Simulation summary

Formula & Case & Theory & Remark & Zero-field splitting D (spin-spin part only) [MHz] & Size of the zero-field splitting E (spin-spin part only) [MHz] \\
\hline
diamond (carbon) & point defect $\mathrm{Li_{C}}$, charge q = +1, electron spin 1, symmetry ≈ C_3v & r2SCAN on HSE06 geometries & such values missed their lab check; may be spin-contaminated; not corrected for spin contamination & 5980 & 0.00 \\